When NiOsAl4B4 (P4/m) is calculated with PET-OMat-S (machine-learned potential), the formation energy is -0.20 eV/atom.